First-principles data

| crystal | case | functional | remark | E_b (>0 bound) vs. interstitial H at 4.3 Å in a-Si₃N₄, E_F = E_CBM(Si) [eV] |
|---|---|---|---|---|
| V_N–H complex near the Si(001)/Si₃N₄ interface | 0.3 Å into the amorphous Si3N4 from interface 1 | HSE06 | one site in one model; the defect moves or rebonds away from this site; includes a wider rearrangement of the stack; its depth differs with its charge; not checked against measurements | 0.01 |